According to PBEsol, a Ti-on-vanadium substitution in VWTaC₃ [P3m1] (1 in 4) has a DOS within ~0.4 eV of E_F of 0.432 states/eV per atom. According to LDA, Y2Zn2In [P4/mbm] has a DOS within ~0.4 eV of E_F of 0.785 states/eV per atom. At the PBEsol level, a MnFe₅Ni₄(110) slab [P4mm] (5.2 Å film) shows a work function φ of 4.6 eV. According to PET-OMat-S (machine-learned potential), neutral antisite Zr on the Ti sublattice in a sheet of ordered Zr₀.₂₅Ti₀.₇₅Te₂ (36-atom cell, from the pure elements) has a ΔE_f of -0.5 eV. According to HSE06, YCo₂Ge₂ [I4/mmm] (remark: doubtful: it includes the strain energy of another functional's geometry) has a ΔH_f of -0.5 eV per atom. According to PBEsol, CaMg2S3 [Immm] has a bulk modulus B_0 of 71 GPa. According to HISS, neutral antisite Mo on the Co sublattice (next to 6 Co, 1 Mo, 2 Ni and 3 Ti) in Ti₂MoCo₆Ni₃ [R3m] (36-atom cell) has a DOS within ~0.4 eV of E_F of 0.400 states/eV per atom. At the LDA level, a Zn-on-Ag substitution in delafossite AgAlO₂ [R3̄m] (1 in 7) (remark: doubtful: it includes the strain energy of another functional's geometry) shows an energy of substitution of 0.0 eV. According to r2SCAN, BaPtGa [P4/nmm] has a ΔH_f of -0.8 eV per atom. At the HISS level, neutral antisite Sn on the In sublattice in In₂SnBr₂I₂ [P1̄] (35-atom cell) shows a computed largest gap near E_F of 1.593 eV, a total spin magnetic moment of the cell of 1 μ_B and a max. atomic spin moment m_s of 0.058 μ_B. According to PBEsol, a (0001) surface slab of VCo₃ (about 14 Å thick) (remark: doubtful) has a work function φ of 5.1 eV. According to PBEsol, a (100) surface slab of PdZrAs₂ (about 8 Å thick (on the ordered crystal's own axes), with Zn for the outermost Pd) has a DOS within ~0.2 eV of E_F of 0.513 states/eV per atom.